{"formula": "tetragonal LiMg₄Cd₂Ga(3 0 1) slab", "sg": "I4/mcm", "xc": "DFT-r2SCAN", "surface energy [J/m²]": 0.7}
{"formula": "hexagonal Ni₃Sn(213̄0) slab", "case": "nonmagnetic calculation", "xc": "DFT-r2SCAN", "surface energy [J/m²]": 1.7}
{"formula": "monoclinic Pb₅Bi₂Te₈(1 0 0) slab", "sg": "C2/m", "xc": "r2SCAN+rVV10", "surface energy [J/m²]": 0.3}
{"formula": "orthorhombic Sr₂Sn(1 1 2) slab", "sg": "Pnma", "xc": "r2SCAN+rVV10", "surface energy [J/m²]": 0.7}